Within GGA-PBE, Li3V3NbO8 (space group C2/m) (-3% biaxial strain in the (001) plane) is found to have a density of states within about 0.4 eV of the Fermi energy of 0.428 states/eV per atom, a spin polarization around the Fermi energy of 13.80 % and a largest local magnetic moment (spin contribution) of 1.337 Bohr magnetons.
Mn2PtNiSb2 (space group P-62m) was studied in SCAN, where its density of states within about 0.4 eV of the Fermi energy equals 0.421 states/eV per atom, its spin polarization around the Fermi energy equals 0.21 % and its largest local magnetic moment (spin contribution) equals 4.047 Bohr magnetons.
Within r2SCAN meta-GGA, WTiO4 (space group Pmn21) (remark: doubtful: the average over energy may be far from the value at the Fermi level itself, and can even change the other way) is found to have a density of states within about 0.4 eV of the Fermi energy of 0.405 states/eV per atom.
Within GGA-PBEsol, TaTi2C2Si (space group P3m1) (+3% shear strain between [1-100] and [11-20]) (remark: doubtful: the average over energy may be far from the value at the Fermi level itself, and can even change the other way) is found to have a density of states within about 0.4 eV of the Fermi energy of 0.327 states/eV per atom.
ordered Zr0.5Ti0.5Si2 (space group C2/m) was studied in r2SCAN meta-GGA, where its density of states within about 0.4 eV of the Fermi energy equals 0.278 states/eV per atom.
Within GGA-PBEsol, LiMnVF6 (space group P42nm) (-2.25% biaxial strain in the (110) plane, other dimensions held) is found to have a density of states within about 0.4 eV of the Fermi energy of 0.446 states/eV per atom, a spin polarization around the Fermi energy of 100 %, a largest local magnetic moment (spin contribution) of 3.989 Bohr magnetons, an elastic strain energy of 7.268 meV per atom and an average of the two in-plane principal stresses (tension taken as positive) of -4.805 GPa.
Within DFT-LDA, Ba2LaFe3O9 (space group P-3m1) (+1% uniaxial strain along [11-20]) is found to have a density of states within about 0.4 eV of the Fermi energy of 0.341 states/eV per atom, a spin polarization around the Fermi energy of -48.57 %, a largest local magnetic moment (spin contribution) of 2.590 Bohr magnetons, an elastic strain energy of 0.890 meV per atom and an axial stress under uniaxial loading (tensile positive) of 2.746 GPa.
Within r2SCAN meta-GGA, CoRu3Si8 (space group Cmmm) is found to have a density of states within about 0.4 eV of the Fermi energy of 0.411 states/eV per atom.
LuCu4Al8 (space group I4/mmm) (+0.5% biaxial strain in the (001) plane) was studied in DFT-LDA, where its density of states within about 0.4 eV of the Fermi energy equals 0.270 states/eV per atom.
Within r2SCAN meta-GGA, PtNiSi2 (space group Pm) is found to have a density of states within about 0.4 eV of the Fermi energy of 0.270 states/eV per atom.
Experimentally, Fe (fcc, Fm-3m) has an ordered moment of 0.7 μB (for Fe, metastable fcc phase). Fe (space group I-43m) was studied in r2SCAN meta-GGA, where its density of states within about 0.4 eV of the Fermi energy equals 0.577 states/eV per atom, its spin polarization around the Fermi energy equals -52.99 % and its largest local magnetic moment (spin contribution) equals 3.118 Bohr magnetons.
Within optB88-vdW, TaWN2 (space group P-6) (on the lattice of TaNbN2) is found to have a density of states within about 0.4 eV of the Fermi energy of 0.486 states/eV per atom.
Sn2Si6C7Ge (space group P3m1) (-1% biaxial strain in the (0001) plane) was studied in GGA-PBEsol, where its density of states within about 0.4 eV of the Fermi energy equals 0.202 states/eV per atom, its elastic strain energy equals 10.33 meV per atom and its average of the two in-plane principal stresses (tension taken as positive) equals 0.868 GPa.
Within GGA-PBEsol, Y2Mn2Se7 (space group Fd-3m) (remark: not the ground state) is found to have a density of states within about 0.4 eV of the Fermi energy of 0.330 states/eV per atom, a spin polarization around the Fermi energy of 12.90 % and a largest local magnetic moment (spin contribution) of 3.079 Bohr magnetons.
Rh5B4 (space group P63/mmc) was studied in GGA-PBE (remark: doubtful), where its density of states within about 0.4 eV of the Fermi energy equals 0.331 states/eV per atom.
TiSiGeNbO8 (space group I-4m2) was studied in r2SCAN meta-GGA, where its density of states within about 0.4 eV of the Fermi energy equals 0.178 states/eV per atom, its spin polarization around the Fermi energy equals 83.26 % and its largest local magnetic moment (spin contribution) equals 0.758 Bohr magnetons.